Simulation summary

PBEsol gives Nb$_2$Pd$_9$Zn (space group P4/mmm, no. 123) (remark: doubtful: the average over energy may be far from the value at the Fermi level itself, and can even change the other way) a D(E) averaged from about 0.4 eV below to about 0.4 eV above E$_F$ of 0.566 states/eV per atom.
LDA predicts that a neutral missing Ge atom ($\mathrm{V_{Ge}}$) (site 4 of 4) in Ge$_3$C$_2$ (space group I$\bar{4}$m2, no. 119) (50-atom cell) has a D(E) averaged from about 0.4 eV below to about 0.4 eV above E$_F$ of 0.007 states/eV per atom.
optB88-vdW gives neutral antisite Al on the Ag sublattice ($\mathrm{Al_{Ag}}$) (next to 5 Ag and 7 Al) in Ag$_3$Al$_5$ (space group P2/m, no. 10) (32-atom cell) a D(E) averaged from about 0.4 eV below to about 0.4 eV above E$_F$ of 0.309 states/eV per atom.
r2SCAN+SOC gives an Al-on-Sn substitution ($\mathrm{Al_{Sn}}$) in YRh$_2$Sn (space group I4/mmm, no. 139) (1 in 8) a D(E) averaged from about 0.4 eV below to about 0.4 eV above E$_F$ of 0.408 states/eV per atom.
r2SCAN+rVV10 gives a Ti-on-Zr substitution ($\mathrm{Ti_{Zr}}$) in Zr$_2$Al$_3$ (space group Fdd2, no. 43) (1 in 12) a D(E) averaged from about 0.4 eV below to about 0.4 eV above E$_F$ of 0.533 states/eV per atom.
r²SCAN predicts that a La-on-Np substitution ($\mathrm{La_{Np}}$) in NpCo$_2$ (space group Fd$\bar{3}$m, no. 227) (12.5% La) (remark: doubtful) has a D(E) averaged from about 0.4 eV below to about 0.4 eV above E$_F$ of 1.461 states/eV per atom, a spin polarization near the Fermi level of 58.00 %, a total magnetization of the cell of 12.64 Bohr magnetons and a largest single-site spin moment (m$_{max}$) of 3.638 Bohr magnetons.
SCAN+rVV10 gives Ni substituting for Zn (next to 4 Ge and 8 Pt) in MgPt4Zn2Ge (space group P4/mmm) (12.5% Ni) a D(E) averaged from about 0.4 eV below to about 0.4 eV above E$_F$ of 0.260 states/eV per atom.
HSE12 predicts that Hf2Nb2VC5 (space group R3m) has a D(E) averaged from about 0.4 eV below to about 0.4 eV above E$_F$ of 0.236 states/eV per atom.
HSE06 predicts that a neutral missing B atom ($\mathrm{V_{B}}$) in CaRuB (space group P4/nmm, no. 129) (24-atom cell) has a D(E) averaged from about 0.4 eV below to about 0.4 eV above E$_F$ of 0.517 states/eV per atom.
r2SCAN+rVV10 predicts that Ge substituting for Cu in L12 PdCu3 (space group Pm-3m) (1 in 24) has a D(E) averaged from about 0.4 eV below to about 0.4 eV above E$_F$ of 0.285 states/eV per atom.
r²SCAN gives Ni$_9$ZnSi$_2$ (space group P4/mmm, no. 123) a D(E) averaged from about 0.4 eV below to about 0.4 eV above E$_F$ of 0.638 states/eV per atom, a spin polarization near the Fermi level of -43.73 % and a largest single-site spin moment (m$_{max}$) of 0.480 Bohr magnetons.
PBEsol gives a neutral Pt vacancy (next to 2 Ni and 10 Pt) in Pt7Ni5 (space group P2/m) (24-atom cell) (remark: doubtful: it relaxed to a cell whose proportions differ from the given one's by over 8%) a D(E) averaged from about 0.4 eV below to about 0.4 eV above E$_F$ of 1.531 states/eV per atom, a spin polarization near the Fermi level of -34.47 %, a total magnetization of the cell of 9.976 Bohr magnetons and a largest single-site spin moment (m$_{max}$) of 0.765 Bohr magnetons.
PBEsol predicts that a neutral missing Al atom ($\mathrm{V_{Al}}$) in CrPt$_2$Al (space group P4/mmm, no. 123) (32-atom cell) has a D(E) averaged from about 0.4 eV below to about 0.4 eV above E$_F$ of 0.673 states/eV per atom, a spin polarization near the Fermi level of 43.03 %, a total magnetization of the cell of 28.47 Bohr magnetons and a largest single-site spin moment (m$_{max}$) of 3.151 Bohr magnetons.
LAK predicts that ScCuGa (space group Pnma, no. 62) has a D(E) averaged from about 0.4 eV below to about 0.4 eV above E$_F$ of 0.471 states/eV per atom.
HISS gives a Fe-on-Bi substitution ($\mathrm{Fe_{Bi}}$) in Ti$_4$SnBiN$_2$ (space group P$\bar{6}$m2, no. 187) (1 in 4) a D(E) averaged from about 0.4 eV below to about 0.4 eV above E$_F$ of 0.338 states/eV per atom, a spin polarization near the Fermi level of 1.36 % and a largest single-site spin moment (m$_{max}$) of 3.264 Bohr magnetons.
HISS predicts that a neutral missing Nb atom ($\mathrm{V_{Nb}}$) in CaTiNbIr$_2$ (space group I$\bar{4}$m2, no. 119) (25-atom cell) has a D(E) averaged from about 0.4 eV below to about 0.4 eV above E$_F$ of 0.534 states/eV per atom.